Calculated properties

dissociative electron capture by gaseous ReOCl2 to give ReOCl⁻ and atomic chlorine by CCSD(T)//ωB97X-D3(BJ) (remark: not checked against measurements; some of this molecule's thresholds have a large triples correction) => thermodynamic energy threshold E_thr at 0 K 2.04 eV
the gas-phase dissociative ionization e⁻ + GeCl2(NCMe) → GeCl2⁺ + MeCN + 2 e⁻, NCMe: acetonitrile by r²SCAN-D4//ωB97X-D3(BJ) (remark: not checked against measurements) => thermodynamic energy threshold E_thr at 0 K 10.48 eV
electron-attachment-induced cleavage of vapor-phase TeCl2 into neutral TeCl and the atomic chlorine anion by r²SCAN-D4//ωB97X-D3(BJ) (remark: not checked against measurements) => thermodynamic energy threshold E_thr at 0 K -1.01 eV
gas-phase dissociative electron attachment e⁻ + NsBu2 → CH3CHNCH(CH3)CH2CH3 + C2H5⁻, parent molecule: di-sec-butylaminyl radical by B2GP-PLYP-D3(BJ)//ωB97X-D3(BJ) (remark: not checked against measurements) => thermodynamic energy threshold E_thr at 0 K 1.00 eV